a mean-field microkinetic model on rev-vdW-DF2 (worse than guessing on published processes) gives thermal (non-plasma) ALD of Ni onto Ni(111) with sequential Ni(iPr-dad)2 and O₂ exposures, Ni(iPr-dad)2 first (doses: 10 Pa for 2 s then 100 Pa for 10 s, with 5 s purges, iPr-dad: 1,4-diisopropyl-1,4-diazabutadiene) (remark: this model missed its lab check; the growth of metal is probably false, as such processes give oxides; may miss an oxide, with no Hubbard U; the model has no sink for the precursor's carbon, so any that stays limits growth; saturation is unsure, as dense layers rebuild the surface; no growth of Ni, with solid NiO favoured; that may be false, as this functional puts deposition too far uphill) a net per-cycle Ni growth at 200 °C of 0.00 atoms/nm².

a mean-field microkinetic model on RPBE//rev-vdW-DF2 (worse than guessing on published processes) gives thermal ALD of NiSi with consecutive Ni(CH₂CHCH₂)₂, SiCl₄ and H₂ exposures on Ni/Si-terminated NiSi(010), axis setting b < a < c (doses: 10 Pa for 2 s then 100 Pa for 10 s then 100 Pa for 10 s, with 5 s purges) (remark: this model missed its lab check; growth from the precursor alone may be false; the precursor already loosens a ligand as it lands; the model has no sink for the precursor's carbon, so any that stays limits growth; saturation is unsure, as dense layers rebuild the surface; unlimited, CVD-like growth from an endless supply of gas, off the film's composition, with solid C favoured; the precursor alone deposits more if its residues can form a compound) a net per-cycle Ni growth at 300 °C of 3.9 atoms/nm², a net per-cycle Si growth at 300 °C of 0.00 atoms/nm², a net per-cycle Ni growth at 400 °C of 290 atoms/nm² and a net per-cycle Si growth at 400 °C of 0.00 atoms/nm².

a mean-field microkinetic model on r2SCAN+rVV10//rev-vdW-DF2 (worse than guessing on published processes) predicts that thermal ALD of Ni2Si on Ni-terminated δ-Ni2Si(100) (axes b < a < c) from Ni(Me-amd)2, then SiH2Cl2 (doses: 10 Pa for 2 s then 100 Pa for 10 s, with 5 s purges, Me-amd: N,N'-dimethylacetamidinate) (remark: this model missed its lab check; growth from the precursor alone may be false; the precursor already loosens a ligand as it lands; the model has no sink for the precursor's carbon, so any that stays limits growth; some by-products' volatility is assumed; unlimited, CVD-like growth from an endless supply of gas, off the film's composition, with solid Si3N4 favoured) has a net per-cycle Ni growth at 200 °C of 15000 atoms/nm² and a net per-cycle Si growth at 200 °C of 31000 atoms/nm².

a mean-field microkinetic model on rev-vdW-DF2 (worse than guessing on published processes) predicts that thermal ALD of NiAl on Al/Ni-terminated NiAl(110) from Ni(CH2CHCH2)Cp, then AlH3(N(CH3)3) (doses: 10 Pa for 2 s then 100 Pa for 10 s, with 5 s purges) (remark: this model missed its lab check; the model has no sink for the precursor's carbon, so any that stays limits growth; the cycles deposit an excess of the co-reactant's metal, with solid C favoured; the co-reactant alone keeps depositing its own metal; not yet steady) has a net per-cycle Ni growth at 200 °C of 0.14 atoms/nm².